Calculated properties

Within RPBE on r2SCAN geometries, the recoil ejection of F from the surface of initially bare TiN(100), then modified (N replaced by 3 F: 2.8 per nm²) (0.71 nm² slab at 0 K, outermost F launched along the outward normal, 2 bonds to substrate Ti) (remark: not checked against measurements) is found to have a vertical dissociation energy for removing a neutral fluorine atom at fixed geometry of 6.36 eV.
B1 MgO ((001)-oriented film under -2% biaxial strain, space group I4/mmm, pseudocubic axes with a ≤ b, single domain, 0 K, constant strain) was studied in r2SCAN+rVV10 with PBEsol's Born charges and ε∞ (remark: not checked against measurements; r2SCAN+rVV10 misses the rise in permittivity seen in real (Be,Mg)O films), where its orientationally averaged static dielectric constant equals 9.07, its static dielectric constant perpendicular to the film equals 11.7, its static dielectric constant along a equals 7.78, its b-axis static dielectric constant equals 7.78 and its static ε_r along c equals 11.7.
Within RPBE ΔSCF on r2SCAN+rVV10 geometries, an In atom (bonded to 3 Cl) of gaseous indium trichloride (InCl3) (single molecule in vacuum) (remark: its lab check passed, but lacked some of these elements; its calibration, in a metal, may not carry over) is found to have an In 3d5/2 CEBE (vs. vacuum, calibrated to one measured line) of 453.05 eV.
Within r2SCAN on r2SCAN+rVV10 geometries, a C atom (in C4F3; bonded to 2 F and C) of reacted hexafluorobutadiene (split into 3 × F (on Al and Ru) and C4F3 (on Al and Ru)) on clean RuAl(110) surface (adsorption density 1.00 nm⁻²) (remark: other products may be lower) is found to have a Bader effective charge of carbon in the ground state of 1.05 e, a Bader charge of C with the core hole (hole charge included) of 0.18 e and an extra electrons in the adsorbate's Bader volumes with the core hole relative to the ground state (overestimate of charge transfer) of 0.86.